DFT results

With rVV10, we obtain for Hf$_3$SSe$_3$Te$_2$ [No. 1] a V/N of 27.7 A^3/atom.

With PET-OMat-S (machine-learned potential), we obtain for BaLi$_2$Se$_2$ [No. 164] a bulk modulus of 33 GPa.

With GFN1-xTB (tight binding), we obtain for Mo3S5Se [R3] (remark: doubtful: it relaxed to a cell whose proportions differ from the given one's by over 8%) a hole conductivity effective mass (directional harmonic mean) of 1.465 m0, a VRH shear modulus G of 16.23 GPa, a polycrystalline Young's modulus (Hill) of 43.72 GPa, a C11 of 128.8 GPa and a C12 of 42.43 GPa.

Calculations on Cu$_2$RhTi [No. 139] with PBEsol+DMFT yield a largest local d moment surviving at long times in the paramagnet of 0.080 Bohr magnetons, a largest equal-time local magnetic moment of any d shell of 1.604 Bohr magnetons and a m*/m$_{band}$ of 1.095.

With r2SCAN meta-GGA, we obtain for Pb2Ge3C [Cm] (at 6 GPa) (remark: without LO-TO splitting) an ω$_{max}$(Γ) of 655 cm⁻¹.

Calculations on HfN$_2$Nb [No. 51] with HSE06 hybrid DFT yield a V/N of 11.0 A^3/atom.

With DFT (PBEsol), we obtain for HNaSn [No. 11] a V/N of 20.8 A^3/atom.

Calculations on GePbSi$_6$ [No. 160] with HSE06 hybrid DFT (remark: doubtful: it includes the strain energy of another functional's geometry) yield a formation enthalpy of 0.17 eV per atom.

With DFT (PBEsol), we obtain for Au$_2$Y [No. 139] an electronic DOS in a window of about ±0.2 eV centered on the Fermi energy of 0.356 states/eV per atom, a mean magnitude of the group velocity on the Fermi surface of 6.656 10⁵ m/s, a VRH shear modulus G of 42.70 GPa, a polycrystalline Young's modulus (Hill) of 114.0 GPa, a C11 of 141.4 GPa and a C12 of 99.94 GPa.

Calculations on Ca$_3$O$_8$Sn$_2$Sr [No. 6] with HSE06 hybrid DFT yield a shear sound speed (polycrystalline) of 3.601 km/s and an elastic-constant Debye temperature T$_D$ of 502.3 K.

With SOGGA, we obtain for As$_4$Ba$_3$Mg$_2$ [No. 12] (pressurized to 4.5 GPa) (remark: without LO-TO splitting) an ω$_{max}$(Γ) of 299 cm⁻¹.

Calculations on ZnSiSb2 [I-42d] (+1% biaxial strain in the (100) plane) with DFT (PBEsol) yield a V/N of 27.3 A^3/atom.

With r2SCAN+rVV10, we obtain for Ga$_4$IrRu$_3$ [No. 229] (remark: doubtful: it includes the strain energy of another functional's geometry) an enthalpy of mixing ΔH$_{mix}$ from the Pm-3m end members IrGa and RuGa of -37.51 meV per atom.

With DFT (PBEsol), we obtain for ILi$_6$O$_5$P [No. 216] (remark: without LO-TO splitting) an ω$_{max}$(Γ) of 991 cm⁻¹.

With r2SCAN meta-GGA, we obtain for AsN$_4$PSr [No. 9] a hole conductivity effective mass (directional harmonic mean) of 2.120 m0.

Calculations on Mo$_3$S$_6$SnTe$_2$ [No. 156] with BEEF-vdW yield a V/N of 22.3 A^3/atom.